[LDA] polar orthorhombic (Pca21) Hf0.5Zr0.5O2 with Al on 6.25% of the cation sites and F on 3.12% of the anion sites, stress-free, one quasi-random Hf15Zr15Al2O62F2 cell, single domain, axis 1 the long one and 3 along the polarization as counted from fluorite (remark: not checked against measurements): elastic stiffness C11 = 372 GPa, elastic stiffness C22 = 393 GPa, elastic stiffness C33 = 387 GPa, elastic stiffness C23 = 136 GPa, elastic stiffness C13 = 116 GPa, elastic stiffness C12 = 148 GPa
[r2SCAN] amorphous Ga-Zn-O with Ga:Zn = 1:5, Zn atom (bonded to 5 O at 1.85 to 2.32 Å), defect-free, quenched sample 3 (remark: such values missed their lab check; a learned potential made the glass): ⁶⁷Zn quadrupolar coupling constant C_Q = -32.5 MHz, quadrupolar asymmetry = 0.37
[r²SCAN+rVV10 with HSE06 band edges] rhombohedral bismuth selenide (R-3m, rhombohedral), Mn interstitial, in the growth that favours it most, with chemical potentials relative to the elements of -1.26 eV for Mn (remark: a lower state may be missing; the defect may not keep this charge in a larger cell; not checked against measurements): E_f(q = +4, E_F = E_VBM) = -0.12 eV
[r²SCAN ΔSCF on r²SCAN+rVV10 geometries] hydroxylated anatase TiO2(001) surface (4.7 terminal OH/nm²), Cl atom (bonded to Hf, and to Ti of the surface; one of 3 alike) of intact adsorbed HfCl4, coverage 0.78 per nm² (remark: its lab check passed, but had no case like this; the real surface's full reconstruction is left out): Cl 2p3/2 BE (vs. E_vac of the adsorbate-free surface, one-point calibration to experiment) = 204.25 eV
[harmonic transition-state theory on optB88-vdW//rev-vdW-DF2] the reaction SiCH3* + H* → CH4* + Si* on Ni/Si-terminated NiSi(010) (axes b < a < c) (remark: the same calculation in rev-vdW-DF2 missed its lab check on barriers): log₁₀(k_1/s⁻¹), forward step, per site with θ = 1 for each adsorbed reactant, T = 200 °C = -8.5, log₁₀(k_1/s⁻¹), forward step, per site with θ = 1 for each adsorbed reactant, T = 300 °C = -4.7, log₁₀(k_1/s⁻¹), forward step, per site with θ = 1 for each adsorbed reactant, T = 400 °C = -2.1, log10 of the reverse rate constant in s⁻¹ at 300 °C, per site at unit coverages = -1.5
[binary-encounter-Bethe (BEB) theory on G0W0 levels//ωB97X-D3(BJ)] gaseous GaMeF, name: fluoro(methyl)gallium (remark: this method missed its lab check): maximum total electron ionization cross section σ_max = 7.51 Å²
[r2SCAN] amorphous Ga-Zn-O with Ga:Zn = 5:1, O atom (bonded to 2 Ga and 2 Zn at 1.85 to 2.48 Å), defect-free, quenched sample 6 (remark: such values missed their lab check; a learned potential made the glass): oxygen-17 quadrupolar coupling C_Q = 4.77 MHz, quadrupolar asymmetry = 0.87
[r²SCAN+rVV10//rev-vdW-DF2] the reaction HCOOH* → HCO* + OH* on Mo(321) precovered with 5.4 I per nm², 1.11 nm² cell (remark: not checked against measurements; the layer rearranges into a higher form than its reference, and a lower one may exist): energy change of the surface reaction, each species adsorbed on its own = -1.58 eV
[PBEsol (partly with r²SCAN force constants) + T-matrix and Boltzmann transport] zincite (zinc oxide), Mn substitutional on Zn, charge +1, 4 unpaired electrons, no free-carrier scattering, 1e20 defects/cm³, averaged over directions (remark: the same calculation in r2SCAN missed its lab check on dopants that give free carriers; the defect's scattering is probably a little low; leaves out scattering by the defect's spin or reorientation; from a small supercell, whose images affect the defect strongly; sensitive to a small gap between the defect's levels): phonon thermal conductivity k_ph at 300 K for a Casimir length of 20 nm = 9.15 W/m-K, phonon thermal conductivity k_ph at 300 K for a Casimir length of 100 nm = 16.6 W/m-K, phonon thermal conductivity k_ph at 300 K for a Casimir length of 1000 nm = 25.8 W/m-K
[r²SCAN+rVV10] a free-standing (101) film of 5 cation layers cut from tetragonal (P42/nmc) Hf0.5Zr0.5O2, indexed on a 3.6 × 3.6 × 5.2 Å cell, Hf and Zr in alternate planes, with 3 H2O taken up on each face per 45 Å² cell (remark: not checked against measurements; the bare film is only metastable; it may have no barrier to the lower form; sensitive to the arrangement of H; only metastable): change in ionization potential relative to the bare film (from the bulk VBM, averaged over both surfaces) = -1.16 eV
[r2SCAN] tetragonal niobium trialuminide (I4/mmm, tetragonal), N interstitial, under 1 bar each of NH3 and H2, if no compound forms (remark: not checked against measurements): log10 of the equilibrium concentration of dissolved N in atoms per host atom at 100 °C = -17.4, log10 of the equilibrium concentration of dissolved N in atoms per host atom at 400 °C = -9.2, log10 of the equilibrium concentration of dissolved N in atoms per host atom at 800 °C = -5.2
[transition-state theory on rev-vdW-DF2//r²SCAN+rVV10] amorphous SiO2 surface with 4.1 fluorine atoms per square nanometer, etch step (*O)3SiF + CHF3(g) → (*O)2SiF2 + *OCHF2 (CHF3 breaking the Si-O back bond), at the Si that starts bonded to F at 1.56, O at 1.61, O at 1.62 and O at 1.64 Å, whose 1.64 Å bond breaks, 1.45 nm² cell (remark: r2SCAN+rVV10 missed its lab check on barriers; a lower path may exist; one patch of a glass that a learned potential made; one site of one small amorphous model; the surface is metastable, as it has a lower form): log₁₀ of the barrier-crossing rate (s⁻¹ per free site) from the gas phase at 25 °C and 1 Torr = -38.7, log₁₀ of the barrier-crossing rate (s⁻¹ per free site) from the gas phase at 250 °C and 1 Torr = -21.2, log₁₀ of the barrier-crossing rate (s⁻¹ per free site) from the gas phase at 600 °C and 1 Torr = -11.7, decadic logarithm of the barrier-crossing rate constant in s⁻¹ from the adsorbed state at 25 °C = -33.2, decadic logarithm of the barrier-crossing rate constant in s⁻¹ from the adsorbed state at 250 °C = -13.8, decadic logarithm of the barrier-crossing rate constant in s⁻¹ from the adsorbed state at 600 °C = -3.4
[G0W0@ωB97X-D3(BJ)//ωB97X-D3(BJ)] gaseous NbO(OH)2, name: dihydroxooxoniobium (remark: not checked against measurements): ionisation energy of occupied level 7, counted from the highest, degenerate levels grouped = 17.3 eV, ionisation energy of occupied level 8, counted from the highest, degenerate levels grouped = 26.9 eV, ionisation energy of occupied level 9, counted from the highest, degenerate levels grouped = 30.6 eV
[r²SCAN on HSE06 geometries] monoclinic zirconia, Ga substitutional on Zr next to a N substitutional on O, charge +3, spin 1/2, on the O site with 3 Zr at a mean 2.09 Å, about C1 symmetry, nucleus: Zr with 7 O at 2.03 to 2.43 Å, 3.44 Å from the atom with the most spin: ⁹¹Zr quadrupole coupling constant C_Q = -43.5 MHz, N↑ − N↓ in the atom's Voronoi cell = 0.005 electrons
[r²SCAN+rVV10//rev-vdW-DF2] bond cleavage in HCOOH* yielding COOH* and H* on the (211) facet of Ir after preadsorption of 1.6 C5H4Et per nm², 1.82 nm² cell (remark: the same calculation in rev-vdW-DF2 missed its lab check on clean surfaces' barriers; any barrier to entering the layer is left out): transition-state energy relative to the gas-phase reactant = -0.98 eV
[r²SCAN+rVV10 on rev-vdW-DF2 geometries] bare Rh(111), ordered monolayer of the alcohol C4H10O (R-OH → RO* + ½ H2, R = butyl), 4.6 molecules per nm², 2 per cell (remark: not checked against measurements): SAM formation energy per molecule vs the unfunctionalized surface and gas-phase precursor (negative if exothermic) = -0.67 eV, φ (uncoated substrate) = 5.25 eV
[HSE06] N vacancy with added OH near the interface of Al2O3 on GaN(0001), 1.5 Å into the GaN from interface 1, the Ga face, (0001), of GaN against Al2O3 (remark: one site in one model; the defect moves or rebonds away from this site; includes a wider rearrangement of the stack; a lower state of another sort isn't counted; the passivant doesn't stay bonded at the defect; not checked against measurements): E_bind (> 0 for bound) with respect to free OH•, E_F at VBM(GaN) = 2.00 eV
[r²SCAN+rVV10] amorphous Si3N4 surface terminated with 4.3 NH2 and 4.3 NH per nm², etch step (*N)SiF3 + HCl(g) → *NH + SiClF3(g) (HCl breaking the last Si-N back bond; once the site has reacted with 2 HF), at the Si that starts bonded to F at 1.58, F at 1.58, F at 1.58 and N at 1.67 Å, whose 1.67 Å bond breaks, 1.16 nm² cell (remark: a proton is already shared or passed in the adsorbed state; one patch of a glass that a learned potential made; one site of one small amorphous model; the surface is metastable, as it has a lower form): zero-point energy correction to the barrier relative to the adsorbed reactant = -0.04 eV, ΔZPE_ads (before reaction) = 0.18 eV
[r²SCAN+rVV10] initially bare α-Al2O3(0001), after replacing 10.2 O per nm² by S, 1.37 nm² cell (remark: a rebuilt layer, which a real surface needn't reach; from a provisional projection): average ICOHP of the S-Al bonds for added S coordinated to 3 Al = -4.95 eV, mean ICOBI per S–Al bond, added S with 3 Al neighbours = 0.69
[ωB97M-V/C-PCM//B3LYP-D4] the aqueous reaction Si(NH2)3(OSiH3) + H2O2 → Si(NH2)3(OOH) + SiH3(OH), undissociated molecules at 1 mol/L in pure water, no explicit solvent (remark: checked against only a few measurements): Gibbs free energy of reaction at 25 °C = 22.0 kJ/mol
[r2SCAN] amorphous In-Ga-O with In:Ga = 2:1, O atom (bonded to 4 In; 3.51 Å from the defect) at an O vacancy holding one H (charge -1; as H on metal; the missing O was bonded to 2 In and 2 Ga; nearest metals In at 1.9 Å, Ga at 2.1 Å, In at 2.2 Å, Ga at 2.3 Å and Ga at 3.4 Å) (remark: such values missed their lab check; a learned potential made the glass; it may ionize in a larger cell; metals trap two of the electrons, and in HSE06 such forms are almost never as stable as charge +1; includes a lasting rearrangement of the glass): oxygen-17 quadrupolar coupling C_Q = 4.17 MHz, quadrupolar asymmetry = 0.46
[HSE06 on r²SCAN geometries] In-Ga-Zn oxide (amorphous, 3:2:1 metal atomic ratio), In atom (bonded to 6 O at 2.10 to 2.22 Å), defect-free, quenched sample 7 (remark: such values missed their lab check, which had only other elements; a learned potential made the glass; the sign means little, as η is near 1): QCC C_Q for In-115 = -134 MHz
[rev-vdW-DF2] elementary step AlH(CH3)2Cl* + RuCl(CO)3* → Al(CH3)2Cl* + RuHCl(CO)3* on Al/Ru-terminated RuAl(110) (remark: this method missed its lab check; the path's real top is probably higher; only an estimate, as no saddle converged): E_TS − E_IS, with the reactants adsorbed separately as the initial state = 1.81 eV
[HSE06] 2H-aluminum nitride, vanadium substitutional on Al, net spin 2 μB at charge 0 and 3 μB at charge -1 (remark: such values missed their lab check): structural relaxation energy of the q = 0 state from the atomic positions of the q = -1 state = 0.80 eV, Huang–Rhys factor for lattice relaxation after the charge-state change -1 → 0, evaluated in charge state 0 = 9.0, effective mode energy in charge state 0, one-dimensional 0/-1 configuration coordinate = 82 meV, structural relaxation energy of the q = -1 state from the atomic positions of the q = 0 state = 0.76 eV, Huang–Rhys factor for lattice relaxation after the charge-state change 0 → -1, evaluated in charge state -1 = 9.2, effective mode energy in charge state -1, one-dimensional 0/-1 configuration coordinate = 75 meV